{"formula": "Y2Pd4GaSn3", "sg": "P-4m2", "xc": "r²SCAN", "4d-projected local density of states at the Fermi level per eV per yttrium atom": 0.77, "4d-projected local density of states at the Fermi level per eV per palladium atom": 0.25, "4s-projected local density of states at the Fermi level per eV per gallium atom": 0.035, "4p-projected local density of states at the Fermi level per eV per gallium atom": 0.34, "5s-projected local density of states at the Fermi level per eV per tin atom": 0.028, "5p-projected local density of states at the Fermi level per eV per tin atom": 0.43}
{"formula": "ScFe6In6", "sg": "Immm", "xc": "r²SCAN", "mean Bader atomic volume of scandium [Å3]": 12.6, "mean Bader atomic volume of iron [Å3]": 14.2, "mean Bader atomic volume of indium [Å3]": 20.9}
{"formula": "Mn2VF8", "sg": "I-42m", "xc": "r2SCAN+U", "magnetization M [μB/atom]": 1.00}
{"formula": "GdY15O24", "sg": "C2", "xc": "r²SCAN", "C11 [GPa]": 240, "C12 [GPa]": 112, "C13 [GPa]": 92.6, "C22 [GPa]": 222, "C23 [GPa]": 112, "C33 [GPa]": 241}